First-principles data

At the rVV10 level, a 2D sheet of In2SbBi (space group P4mm, No. 99) (2-layer) (remark: doubtful) shows a density of states within about 0.2 eV of the Fermi level of 0.271 states/eV per atom. At the PBE+D3 level, fcc copper shows a density of states within about 0.2 eV of the Fermi level of 0.298 states/eV per atom and a mean Fermi velocity of 11.13 10⁵ m/s.